According to revPBE, the SiTi(010) surface in Cmmm (6.3 Å film) has a density of states within about 0.2 eV of the Fermi energy of 0.748 states/eV per atom.
According to GGA-PBEsol, the trigonal BaSi<sub>2</sub>(11-20) surface (4.1 Å film) (remark: doubtful) has a density of states within about 0.2 eV of the Fermi energy of 0.380 states/eV per atom.
According to GGA-PBEsol, the B1 LuS(001) surface (15.9 Å film) has a density of states within about 0.2 eV of the Fermi energy of 0.343 states/eV per atom.
According to GGA-PBE, the CSi(010) surface in Cm (5.6 Å film) has a density of states within about 0.2 eV of the Fermi energy of 0.272 states/eV per atom.
At the AM05 level, orthorhombic NiSi in Pnma shows a density of states within about 0.2 eV of the Fermi energy of 0.263 states/eV per atom.
According to r²SCAN, the SeTi(001) surface in Pnma (9.4 Å film) has a density of states within about 0.2 eV of the Fermi energy of 0.756 states/eV per atom.
At the GGA-PBEsol level, a (11-20)-oriented surface of trigonal Al2InSrSb in P3m1, No. 156 (9.0 Å slab) (remark: doubtful) shows a density of states within about 0.2 eV of the Fermi energy of 0.315 states/eV per atom.
According to GGA-PBE, the orthorhombic PtSi(100) surface (11.3 Å film) has a density of states within about 0.2 eV of the Fermi energy of 0.285 states/eV per atom.
At the GGA-PBE level, the orthorhombic GeNi(100) surface in Pnma (7.9 Å film) shows a density of states within about 0.2 eV of the Fermi energy of 0.568 states/eV per atom.
At the rev-vdW-DF2 level, a 2D slab of CrNbS<sub>2</sub>Se<sub>2</sub> in P2/m (1 layer) shows a density of states within about 0.2 eV of the Fermi energy of 0.452 states/eV per atom, a spin polarisation in the vicinity of the Fermi level of 17.93 % and a largest single-site spin moment (m<sub>max</sub>) of 2.390 μB.
According to r²SCAN+rVV10, Re3Co in P63/mmc has a density of states within about 0.2 eV of the Fermi energy of 0.873 states/eV per atom.
At the GGA-PBEsol level, the (110) surface of B2 NiAl in Pm-3m (12.1 Å film) shows a density of states within about 0.2 eV of the Fermi energy of 0.470 states/eV per atom.